DFT results

[PBE0@PBE] tetragonal BaO2 [I4/mmm], (001) in-plane biaxial strain of +1.2%: calculated smallest direct gap = 4.603 eV
[PBE0] tetragonal BInN2 [I-42d]: calculated smallest direct gap = 3.827 eV
[PW91+SOC] tetragonal PbTiO3 (remark: doubtful: it relaxed to a cell whose proportions differ from the given one's by over 8%): calculated smallest direct gap = 2.712 eV
[MS2] hawleyite (CdS): calculated smallest direct gap = 1.416 eV [expt.: band gap 2.5 eV (cubic, direct)]
[GLLB-SC] rock-salt LiH: calculated smallest direct gap = 6.337 eV
[PBEsol] MgB2SnO6 [R-3]: calculated smallest direct gap = 3.901 eV
[mBJ] Sr2ZnN2 [I4/mmm]: calculated smallest direct gap = 1.641 eV
[r²SCAN] Cd2STe [P-4m2]: calculated smallest direct gap = 0.958 eV
[HSE06@PBE] chalcopyrite NaPN2 [I-42d], +3% biaxial strain in the (001) plane: calculated smallest direct gap = 6.175 eV
[GFN1-xTB (tight binding)] trigonal SiC [P3m1], uniaxial [1-100] strain of +2%, laterally clamped: calculated smallest direct gap = 2.120 eV [expt.: unstrained SiC (3C, F-43m): smallest direct gap 6.0 eV (298 K)]
[PBEsol] altaite (PbTe): calculated smallest direct gap = 0.612 eV [expt.: smallest direct gap 0.32 eV (rocksalt, 300 K)]
[TASK] tetragonal NaMgAs [P4/nmm], (001) in-plane biaxial strain of -1%: calculated smallest direct gap = 2.989 eV
[r²SCAN] SnGeO4 [Cmmm]: calculated smallest direct gap = 1.727 eV
[PBEsol] Zn2SSe [P3m1]: calculated smallest direct gap = 1.469 eV
[GW (G₀W₀@PBE)] α-Mg3Sb2, under uniaxial strain of -1.5% in the [11-20] direction: calculated smallest direct gap = 1.744 eV
[HSE06@PBE] cubic diamond (C), at a pressure of 5 GPa: calculated smallest direct gap = 6.986 eV [expt.: C (diamond, Fd-3m) at ambient pressure: smallest direct gap 7.2 eV (298 K)]